We ran DD-r2SCANH with spin-orbit coupling on La₂MgO₄ (I4/mmm, tetragonal) and found that its difference between the lowest direct and fundamental band gaps (E_dir − E_g) in DD-r2SCANH is 0.10 eV.
We ran hybrid DFT (HSE06) on Tl₄OF₂ (C2/m, monoclinic) and found that its theoretical smallest direct gap is 1.79 eV.
We ran DFT (PBE) on Li₆PbSi (P4/mmm, tetragonal) (compare: mixture) and found that its volume per atom (PBE) is 16.54 Å³ per atom and its ΔE_f (PBE) is -0.271 eV/atom.
We ran DFT (r2SCAN) on Y₂Mo₃Sn₄ (P2₁/c, monoclinic) and found that its cell volume per atom is 21 Å³ per atom.
We ran DFT (PBEsol) on BaGe₃ (P6₃/mmc, hexagonal) (wavelength: 633, thickness: 10) and found that its minimum plasma energy over polarizations is 2.85 eV, its spectral reflectance at 633 nm is 56 %, its plasmonic figure of merit −ε′/ε″ at 633 nm is 0.00, its CIE 1976 lightness (L*) is 81, its color coordinate a* is -1 and its b* color value (+ yellow, − blue) is 2.
When CsSnBr₂F (P2₁/c, monoclinic) is calculated with r2SCAN+rVV10, the crystallographic density D_x is 4.20 g cm⁻³ and the E_coh per atom is 3.42 eV/atom.
We ran DFT (r2SCAN) on Ca2ZnP2 (Pmmn) and found that its cell volume per atom is 22 Å³ per atom.
We ran hybrid DFT (HSE06) on alpha-Na₃PO₄ and found that its theoretical E_g is 6.2 eV.